DFT results

compound	space group	method	distance to the next valence band [eV]
Cd4SiSe6	Cc	r2SCAN+rVV10	0.00
NaIn2PaSe4	P2/m	r2SCAN+rVV10	0.90